{"compound": "Hf2Si2O5N2 glass", "system": "reaction Si-N + NH3 → Si-NH2 + H-N of one molecule with one Si-N bond, at one 1.78 Å bond picked for a low transition state, with the attacked Si bonded to 2 O and 2 N, and the leaving N to 1 Si and 3 Hf at angles of 98°, 112° and 136° to the bond, at the transition state", "method": "r2SCAN+rVV10", "remark": "a learned potential made the glass; the highest of 2 saddles; a higher saddle may lie on the way", "Bader charge on the attacked Si atom [e]": 3.15, "partial charge (Bader) on the leaving N [e]": -1.88, "net atomic charge of the molecule's N from Bader analysis [e]": -1.45, "Bader effective charge of the H atom that undergoes transfer [e]": 0.50}